First-principles data

[r²SCAN] tetragonal LiMg11Te16Zn4 (I-42m, #121), (1 1 0) slab: surface energy = 0.3 J/m2
[r2SCAN+rVV10] Li2CaMg2HfN4 (P-3m1), (0001) surface (remark: may be polar): surface energy = 0.8 J/m2
[r²SCAN] ZrNi4Cd (F-43m), (210) surface, no spin: surface energy = 2.2 J/m2
[r²SCAN] monoclinic Fe2ScSi4Tb (P21/m, #11), (1 0 0) slab, spin-unpolarized: surface energy = 1.4 J/m2
[r²SCAN] orthorhombic LaS4Y2 (Cmcm, #63), (0 2 3) slab: surface energy = 0.7 J/m2
[r2SCAN+rVV10] AlS (R3m), (0001) surface: surface energy = 0.1 J/m2
[r²SCAN] monoclinic ordered YGe0.5Si0.5 (P21/m, #11), (2 0 -1) slab: surface energy = 1.3 J/m2
[r²SCAN] hexagonal Ge3Nd3Y2 (P63/mcm, #193), (11-22) slab: surface energy = 1.0 J/m2
[r²SCAN] monoclinic BiS6Sc3 (P21/m, #11), (1 0 -1) slab: surface energy = 0.5 J/m2
[r²SCAN] tetragonal AsLi3S8Zn4 (P-4, #81), (1 1 2) slab: surface energy = 0.5 J/m2
[r²SCAN] Mg6Zn5In2Sb2O18F2 (I-4), (110) surface: surface energy = 1.5 J/m2
[r²SCAN] tetragonal Fe2MnSn (P4/mmm, #123), (1 1 1) slab: surface energy = 1.2 J/m2
[r²SCAN] rhombohedral B14In11O42Th2Tl (R-3, #148), (0001) slab: surface energy = 0.9 J/m2
[r²SCAN] orthorhombic Ba6Cu4InO10Sc3Se4 (Amm2, #38), (0 0 1) slab (remark: may be polar): surface energy = 0.8 J/m2
[r2SCAN+rVV10] Th2CAs (P63/mmc), (10-11) surface: surface energy = 1.3 J/m2
[r²SCAN] Ru7Nb9O32 (Fmm2), (111) surface: surface energy = 1.5 J/m2